Simulation summary

SnIr2Ti3O (Fd-3m, no. 227), (100)-oriented surface by r²SCAN -> surface energy γ 1.9 J m-2
Ti3VO6 (R-3), neutral O vacancy, O-rich by r²SCAN -> E_form 6.2 eV
Ga4BaO7 (P-31c, no. 163) by r²SCAN -> shear modulus 71 GPa, modulus of elasticity 184 GPa
NbTh2AcO8 (I-42m, no. 121) by r²SCAN -> magnetic moment per atom 0.0 μB/atom
Mg30SnSe32 (Amm2), interstitial Ag by r2SCAN+rVV10 -> volume occupied by a single inserted Ag atom 9.3 Å³, change in total magnetic moment of the cell on adding one Ag atom 0.93 Bohr magnetons
RhTi3Se6 (P-31m) by r²SCAN -> magnetic moment per atom 0.0 μB/atom
stannite-type SnHgCu2S4 by r2SCAN+rVV10 -> density ρ 5.67 g/cm^3, energy relative to competing phases 10 meV per atom, cohesive energy E_c 3.48 eV/atom, DOS at the Fermi level 0.00 per eV per atom; vs expt.: density = 5.56 g/cm³ (tetragonal, directly measured, not X-ray)
Ba3Ga2C12 (P-6m2) by r2SCAN+rVV10 -> computed bandgap energy 0.0 eV
Ta4Mg5O15 (P1, no. 1) by r²SCAN -> mean atomic volume 11 Å³ per atom
TaSc2C2Br (R-3m, no. 166) by r²SCAN -> density ρ 6.42 g/cm^3, energy relative to competing phases 183 meV per atom, cohesive energy E_c 6.33 eV/atom, DOS at the Fermi level 0.35 per eV per atom
Zn2Sr3As2S2 (R-3m, no. 166), Vac_S× center, at the S-rich extreme by r2SCAN+rVV10 -> E_form 5.4 eV
NbSn2AlO6 (R3, no. 146) by r2SCANh -> magnetic moment per atom 0.0 μB/atom
Sn8Ru16Ta6Ti2Sr4K (I4mm, no. 107) by r2SCAN+rVV10 -> magnetic moment per atom 0.0 μB/atom
MoPtO4 (C2/c, no. 15) by r²SCAN -> magnetic moment per atom 0.0 μB/atom
CaNi3Al2 (P4/nmm) by r²SCAN -> shear modulus 27 GPa, modulus of elasticity 69 GPa
Pd4HfMg4 (I4/mmm, no. 139), (001)-oriented surface by RPBE -> H adsorption energy (RPBE) 0.02 eV, E_ads of CO (RPBE) -0.38 eV, H adsorption energy minus CO adsorption energy (RPBE) 0.40 eV